| Crystal | Case | Method | Remark | Result |
|---|---|---|---|---|
| cyclo[C(CHCH)CCHCHCH]_ads → cyclo[C(CCH)CCHCHCH]_ads + H_ads at the iridium (211) surface | - | harmonic transition-state theory on rev-vdW-DF2 | this method missed its lab check on barriers | log10 of the forward rate constant in s⁻¹ (200 °C) 7.4; log10 of the forward rate constant in s⁻¹ (300 °C) 8.4; log10 of the forward rate constant in s⁻¹ (400 °C) 9.2; log10 of the backward rate constant in s⁻¹ (300 °C, per site at unit coverages) 4.3 |
| surface reaction CHCC_ads → CH_ads + C2_ads over Ru(0001) | - | harmonic transition-state theory on r2SCAN+rVV10//rev-vdW-DF2 | the same calculation in rev-vdW-DF2 missed its lab check on barriers | log10 of the forward rate constant in s⁻¹ (200 °C) 2.2; log10 of the forward rate constant in s⁻¹ (300 °C) 4.0; log10 of the forward rate constant in s⁻¹ (400 °C) 5.3; log10 of the backward rate constant in s⁻¹ (300 °C, per site at unit coverages) 1.1 |
| elementary step SiH₂OH* + * → SiHOH* + H* on Mo(321) | - | harmonic transition-state theory on rev-vdW-DF2 | this method missed its lab check on barriers | log10 of the forward rate constant in s⁻¹ (200 °C) 12.9; log10 of the forward rate constant in s⁻¹ (300 °C) 13.0; log10 of the forward rate constant in s⁻¹ (400 °C) 13.0; log10 of the backward rate constant in s⁻¹ (300 °C, per site at unit coverages) 9.0 |
| the reaction SiIN(C(CH3)(NCH3))(CH3)* → SiN(C(CH3)(NCH3))(CH3)* + I* on Ni/Si-terminated NiSi(111) | - | harmonic transition-state theory on rev-vdW-DF2 | this method missed its lab check on barriers; the surface itself rearranges | log10 of the forward rate constant in s⁻¹ (200 °C) 10.0; log10 of the forward rate constant in s⁻¹ (300 °C) 10.4; log10 of the forward rate constant in s⁻¹ (400 °C) 10.7; log10 of the backward rate constant in s⁻¹ (300 °C, per site at unit coverages) 2.5 |
| reaction Ti(CH3NCH2)(N(CH3)2)2(Cp)* → Ti(N(CH3)2)2(Cp)* + CH3NCH2* on Al-terminated Al3Ti(110) | - | harmonic transition-state theory on optB88-vdW//rev-vdW-DF2 | the same calculation in rev-vdW-DF2 missed its lab check on barriers | log10 of the forward rate constant in s⁻¹ (200 °C) 6.7; log10 of the forward rate constant in s⁻¹ (300 °C) 7.7; log10 of the forward rate constant in s⁻¹ (400 °C) 8.4; log10 of the backward rate constant in s⁻¹ (300 °C, per site at unit coverages) -0.7 |
| the reaction Rh(acac)(cod)* → Rh(cod)* + acac* on Rh(111) precovered with 3.8 NH per nm² | 1.57 nm² cell, acac: acetylacetonate, cod: 1,5-cyclooctadiene | harmonic transition-state theory on optB88-vdW//rev-vdW-DF2 | the same calculation in rev-vdW-DF2 missed its lab check on clean surfaces' barriers; DFT didn't follow the whole path; may be too fast, as any rise to the separated fragments isn't counted | log10 of the forward rate constant in s⁻¹ (200 °C) 9.6; log10 of the forward rate constant in s⁻¹ (300 °C) 10.3; log10 of the forward rate constant in s⁻¹ (400 °C) 10.8 |
| the reaction SiH3SiH* → SiH3* + SiH* on Ru/Si-terminated CsCl-type RuSi(110) | - | harmonic transition-state theory on optB88-vdW//rev-vdW-DF2 | the same calculation in rev-vdW-DF2 missed its lab check on barriers; a bond is so stretched that an adsorbate may be little more than its pieces | log10 of the forward rate constant in s⁻¹ (200 °C) 6.3; log10 of the forward rate constant in s⁻¹ (300 °C) 7.4; log10 of the forward rate constant in s⁻¹ (400 °C) 8.2 |
| N₂(ads) → 2 N(ads) on mixed-terminated (Co/Si) CoSi₂(110) | - | harmonic transition-state theory on r2SCAN+rVV10//rev-vdW-DF2 | the same calculation in rev-vdW-DF2 missed its lab check on barriers; a much lower path may exist | log10 of the forward rate constant in s⁻¹ (200 °C) -7.9; log10 of the forward rate constant in s⁻¹ (300 °C) -4.5; log10 of the forward rate constant in s⁻¹ (400 °C) -2.1; log10 of the backward rate constant in s⁻¹ (300 °C, per site at unit coverages) -6.6; log10 of the reaction probability per collision from the gas (300 °C) -14.2 |
| the reaction Ti(CH3)(Cp)* → Ti(Cp)* + CH3* on N/Ti-terminated TiN(100) | - | harmonic transition-state theory on optB88-vdW//rev-vdW-DF2 | the same calculation in rev-vdW-DF2 missed its lab check on barriers; the saddle has no imaginary mode on a rigid slab | log10 of the forward rate constant in s⁻¹ (200 °C) 0.5; log10 of the forward rate constant in s⁻¹ (300 °C) 2.7; log10 of the forward rate constant in s⁻¹ (400 °C) 4.3; log10 of the backward rate constant in s⁻¹ (300 °C, per site at unit coverages) 11.4 |
| CHNH₂* dissociation to CNH₂* + H* on the CoAl(110) surface exposing both Al and Co | - | harmonic transition-state theory on optB88-vdW//rev-vdW-DF2 | the same calculation in rev-vdW-DF2 missed its lab check on barriers; the saddle is mainly another motion than the bond's breaking | log10 of the forward rate constant in s⁻¹ (200 °C) 11.6; log10 of the forward rate constant in s⁻¹ (300 °C) 11.9; log10 of the forward rate constant in s⁻¹ (400 °C) 12.1; log10 of the backward rate constant in s⁻¹ (300 °C, per site at unit coverages) 1.3 |
| the reaction Mo((CH3)3CN)(NH)* → Mo((CH3)3CN)N* + H* on Mo/N-terminated β-Mo2N(001) | - | harmonic transition-state theory on RPBE//rev-vdW-DF2 | the program warned about an electronic state | log10 of the forward rate constant in s⁻¹ (200 °C) -1.4; log10 of the forward rate constant in s⁻¹ (300 °C) 1.1; log10 of the forward rate constant in s⁻¹ (400 °C) 2.9; log10 of the backward rate constant in s⁻¹ (300 °C, per site at unit coverages) 4.5 |
| reaction Ta(HN(CH3)2)(N(CH3)2)(NH)* → Ta(N(CH3)2)(NH)* + HN(CH3)2* on N-terminated ε-TaN(10-11) | - | harmonic transition-state theory on RPBE//rev-vdW-DF2 | - | log10 of the forward rate constant in s⁻¹ (200 °C) 8.2; log10 of the forward rate constant in s⁻¹ (300 °C) 9.4; log10 of the forward rate constant in s⁻¹ (400 °C) 10.3; log10 of the backward rate constant in s⁻¹ (300 °C, per site at unit coverages) 5.6 |
| the reaction CH3CH(CH3)NC(CH3)NC(CH2)CH2* + O* → CH3C(CH3)NC(CH3)NC(CH2)CH2* + OH* on Cu(111) | - | harmonic transition-state theory on optB88-vdW//rev-vdW-DF2 | the same calculation in rev-vdW-DF2 missed its lab check on barriers | log10 of the forward rate constant in s⁻¹ (200 °C, per site at unit coverages) 3.9; log10 of the forward rate constant in s⁻¹ (300 °C, per site at unit coverages) 5.5; log10 of the forward rate constant in s⁻¹ (400 °C, per site at unit coverages) 6.6; log10 of the backward rate constant in s⁻¹ (300 °C, per site at unit coverages) 4.2 |
| Ti(C₂H₄)(CH₃)Cl₂* → Ti(CH₃)Cl₂* + C₂H₄* on Al-terminated γ-TiAl(110) | - | harmonic transition-state theory on rev-vdW-DF2 | this method missed its lab check on barriers | log10 of the forward rate constant in s⁻¹ (200 °C) 6.8; log10 of the forward rate constant in s⁻¹ (300 °C) 7.9; log10 of the forward rate constant in s⁻¹ (400 °C) 8.7; log10 of the backward rate constant in s⁻¹ (300 °C, per site at unit coverages) 11.8 |
| CH₃CH(CH₃)NC(CH₃)N* → CH₃CH(CH₃)NCCH₃* + N* on the Al-terminated θ-CuAl₂(001) surface | - | harmonic transition-state theory on r2SCAN+rVV10//rev-vdW-DF2 | the same calculation in rev-vdW-DF2 missed its lab check on barriers | log10 of the forward rate constant in s⁻¹ (200 °C) 0.5; log10 of the forward rate constant in s⁻¹ (300 °C) 2.5; log10 of the forward rate constant in s⁻¹ (400 °C) 4.0; log10 of the backward rate constant in s⁻¹ (300 °C, per site at unit coverages) 4.3 |
| H* + MoCl₅* → HCl* + MoCl₄* on Si-terminated tetragonal MoSi₂(112) | - | harmonic transition-state theory on r2SCAN+rVV10//rev-vdW-DF2 | the same calculation in rev-vdW-DF2 missed its lab check on barriers; only an estimate, as no saddle converged | log10 of the forward rate constant in s⁻¹ (200 °C, per site at unit coverages) -7.6; log10 of the forward rate constant in s⁻¹ (300 °C, per site at unit coverages) -3.8; log10 of the forward rate constant in s⁻¹ (400 °C, per site at unit coverages) -1.2; log10 of the backward rate constant in s⁻¹ (300 °C, per site at unit coverages) 5.2 |
| reaction Si₃H₈* + Br* → SiH₃SiH₂SiH₂* + HBr* on Si-terminated TaSi₂(101̄2) | - | harmonic transition-state theory on RPBE//rev-vdW-DF2 | - | log10 of the forward rate constant in s⁻¹ (200 °C, per site at unit coverages) -0.7; log10 of the forward rate constant in s⁻¹ (300 °C, per site at unit coverages) 1.9; log10 of the forward rate constant in s⁻¹ (400 °C, per site at unit coverages) 3.8; log10 of the backward rate constant in s⁻¹ (300 °C, per site at unit coverages) 6.6 |
| Ni(CH₂CHCH₂)* + H* → Ni* + CH₃CHCH₂* on the silicon-terminated (111) surface of NiSi₂ | - | harmonic transition-state theory on r2SCAN+rVV10//rev-vdW-DF2 | the same calculation in rev-vdW-DF2 missed its lab check on barriers; the saddle is only one stage's, and another may be higher; DFT didn't follow the whole path | log10 of the forward rate constant in s⁻¹ (200 °C, per site at unit coverages) -10.7; log10 of the forward rate constant in s⁻¹ (300 °C, per site at unit coverages) -6.5; log10 of the forward rate constant in s⁻¹ (400 °C, per site at unit coverages) -3.5; log10 of the backward rate constant in s⁻¹ (300 °C, per site at unit coverages) -3.4 |
| reaction TiI4* + SiCl3* → TiI3* + SiCl3I* on Si-terminated C49-TiSi2(021) (axes a < c < b) | - | harmonic transition-state theory on RPBE//rev-vdW-DF2 | the surface itself rearranges; close to its periodic image, so may depend on the cell's size; further bonds break past the saddle | log10 of the forward rate constant in s⁻¹ (200 °C, per site at unit coverages) 2.0; log10 of the forward rate constant in s⁻¹ (300 °C, per site at unit coverages) 3.8; log10 of the forward rate constant in s⁻¹ (400 °C, per site at unit coverages) 5.2 |
| elementary step SiCl₂CH₃* → SiClCH₃* + Cl* on the Si-terminated (011) surface of PtSi (axes b < a < c) | - | harmonic transition-state theory on rev-vdW-DF2 | this method missed its lab check on barriers | log10 of the forward rate constant in s⁻¹ (200 °C) 8.5; log10 of the forward rate constant in s⁻¹ (300 °C) 9.2; log10 of the forward rate constant in s⁻¹ (400 °C) 9.7; log10 of the backward rate constant in s⁻¹ (300 °C, per site at unit coverages) 7.1 |
| SiCl₂F₂* dissociation to SiClF₂* + Cl* on the CoSi(100) surface exposing both Co and Si | - | harmonic transition-state theory on rev-vdW-DF2 | this method missed its lab check on barriers; an adsorbed state has a lower form, perhaps behind a barrier; DFT didn't follow the whole path | log10 of the forward rate constant in s⁻¹ (200 °C) 9.0; log10 of the forward rate constant in s⁻¹ (300 °C) 9.5; log10 of the forward rate constant in s⁻¹ (400 °C) 9.9 |
| CH₃(ads) → CH₂(ads) + H(ads) on TiSi(210) (Si termination, b < c < a setting) | - | harmonic transition-state theory on rev-vdW-DF2 | this method missed its lab check on barriers | log10 of the forward rate constant in s⁻¹ (200 °C) 5.4; log10 of the forward rate constant in s⁻¹ (300 °C) 6.8; log10 of the forward rate constant in s⁻¹ (400 °C) 7.7; log10 of the backward rate constant in s⁻¹ (300 °C, per site at unit coverages) 5.6 |
| Co(0001): BH₂OC(CH₃)(CHC(CH₃)(O))* -> BHOC(CH₃)(CHC(CH₃)(O))* + H* | - | harmonic transition-state theory on RPBE//rev-vdW-DF2 | the reactant is unbound in this method, so this means little | log10 of the forward rate constant in s⁻¹ (200 °C) 12.4; log10 of the forward rate constant in s⁻¹ (300 °C) 12.6; log10 of the forward rate constant in s⁻¹ (400 °C) 12.8 |
| the reaction cyclo[CCCHCHCHCH]* → cyclo[CCCCHCHCH]* + H* on Al-terminated RuAl(100) | - | harmonic transition-state theory on RPBE//rev-vdW-DF2 | - | log10 of the forward rate constant in s⁻¹ (200 °C) -7.1; log10 of the forward rate constant in s⁻¹ (300 °C) -3.6; log10 of the forward rate constant in s⁻¹ (400 °C) -1.2; log10 of the backward rate constant in s⁻¹ (300 °C, per site at unit coverages) 3.3 |
| Al(C₂H₅)₂* + RhCl(CO)₂* -> Al(C₂H₅)₂Cl* + Rh(CO)₂* on Al/Rh-terminated RhAl (110) | - | harmonic transition-state theory on r2SCAN+rVV10//rev-vdW-DF2 | the same calculation in rev-vdW-DF2 missed its lab check on barriers | log10 of the forward rate constant in s⁻¹ (200 °C, per site at unit coverages) 9.9; log10 of the forward rate constant in s⁻¹ (300 °C, per site at unit coverages) 10.7; log10 of the forward rate constant in s⁻¹ (400 °C, per site at unit coverages) 11.2; log10 of the backward rate constant in s⁻¹ (300 °C, per site at unit coverages) 4.2 |